DFT results

compound; symmetry; functional; result
ZrTi3Co2Ni2Ge4; Pm; DFT-HSE06; "DOS within ~0.4 eV of EF 0.444 states/eV per atom; excess enthalpy over a mechanical mixture of Pmc21 Zr2CoNiGe2 and Pmc21 Ti2CoNiGe2 14.22 meV atom⁻¹"
W2Mo8AlNi; P-1; SevenNet-l3i5 (machine-learned potential); bulk elastic modulus 232 GPa